Task: estimate the r2SCAN+rVV10 result for the VN/Ga0.67Sc0.33N/VN stack in short circuit ((0001)-oriented wurtzite film, V-terminated (111) electrodes) (8 cation planes thick, ordered alloy with zigzag chains of the rarer cation, rock-salt VN strained to fit the film, single domain, at the interface that the polarization points toward) (remark: not checked against measurements; an interface reacted; the film reconstructed here).
Answer: Sc(film)–V(electrode) contacts per unit interface area 10.6 per nm², length of the shortest contact between scandium in the film and vanadium in the electrode 2.94 Å and mean interfacial bond length between film Sc and electrode V 2.95 Å